First-principles data

| formula | space group | case | method | lowest plasma energy ħω_p over all polarisations [eV] | energy width ΔE of the transparent range above the lowest plasmon resonance [eV] | reflectance R at λ = 633 nm [%] | plasmonic figure of merit −ε′/ε″ at 633 nm | lightness in CIE L*a*b* colour space | redness (a*) |
|---|---|---|---|---|---|---|---|---|---|
| KSrNi2N2 | Pmmm | wavelength: 633, thickness: 10 | r²SCAN+rVV10 | 0.79 | 0.10 | 42 | 0.47 | 70 | 0.00 |